DFT results

SiH3Cl adsorbed on bare C54-TiSi2(001), coverage 0.64 per nm², intact; r²SCAN+rVV10 (remark: the thin slab distorts; the surface is metastable, as it has a lower form; at best metastable, as a reacted form is lower in r2SCAN+rVV10); shortest Si(adsorbate)-Ti(surface) bond length: 2.60 angstrom; shortest H(adsorbate)-Ti(surface) bond length: 1.84 angstrom; largest change in Si-H bond length on adsorption: 0.241 angstrom; largest change in Si-Cl bond length on adsorption: 0.072 angstrom
SiI adsorbed on the Si/Ti termination of Ti5Si3(0001); rev-vdW-DF2 (remark: the program warned about an electronic state); shortest adsorbate-to-substrate Si–Ti bond distance: 2.38 angstrom; nearest-neighbor distance from adsorbate Si to surface Si: 2.71 angstrom; shortest adsorbate-to-substrate I–Ti bond distance: 2.97 angstrom; intra-adsorbate Si–I bond length: 2.52 angstrom
SiH4 on an otherwise clean Ti(0001) surface, coverage 0.84 per nm², reacted: split into SiH (on Ti) and 3 × H (on Ti), 3 Si-H bonds opened; r²SCAN+rVV10 (remark: the slab's magnetism is unchecked; the slab's magnetism is probably much exaggerated); shortest Si(adsorbate)-Ti(surface) bond length: 2.53 angstrom; shortest H(adsorbate)-Ti(surface) bond length: 1.96 angstrom
SiH3Br adsorbed on the Si-terminated TiSi(210) surface (b < c < a); rev-vdW-DF2; shortest adsorbate-to-substrate Si–Ti bond distance: 2.54 angstrom; nearest-neighbor distance from adsorbate Si to surface Si: 2.67 angstrom; shortest adsorbate-to-substrate H–Ti bond distance: 1.83 angstrom; shortest adsorbate-to-substrate Br–Ti bond distance: 2.75 angstrom; r_max(Si–H), adsorbate-internal bonds: 1.64 angstrom; intra-adsorbate Si–Br bond length: 2.51 angstrom